First-principles data

At the r2SCAN level, the bcc Mo(110) / 7.1 F atoms per nm² / bcc W(110) junction (listed from the bottom up, strained by up to 0.3%, close-packed rows parallel) (remark: an idealized interface) shows a mean net atomic charge of interlayer F (Bader analysis) of -0.74 e, a shortest fluorine-molybdenum distance of 2.05 angstrom and a shortest fluorine-tungsten distance of 2.06 angstrom.
At the r2SCAN-D4//ωB97X-D3(BJ) level, dissociative electron capture by gaseous PtO(OH) to form the PtO⁻ anion and neutral OH (remark: not checked against measurements) shows a thermochemical threshold at 0 K of 1.46 eV.
At the r2SCAN level, Ir_Si in β-Si3N4 (remark: the spin is unsure) shows a number of unpaired spins in charge state +2 of 1, a number of unpaired spins in charge state +1 of 0.0, a number of unpaired spins in charge state 0 of 1, a number of unpaired spins in charge state -3 of 2, a number of unpaired spins in charge state -4 of 1 and a number of unpaired spins in charge state -5 of 0.0.
At the RPBE//r2SCAN+rVV10 level, a full inhibitor layer of benzaldehyde (bound by benzaldehyde → C7H5O* + ½ H2) on clean Cu(111) surface (in-plane cell area 1.48 nm², areal density of 4.7 molecules/nm²) (remark: r2SCAN+rVV10 missed its lab check on layers' densities and losses; the full layer is unfavourable at 200 °C and 100 Pa; this layer may not form) shows a mean reaction energy, ΔE_rxn, per molecule of 1.44 eV and a reaction energy for re-adsorption of the most weakly bound molecule of 2.56 eV.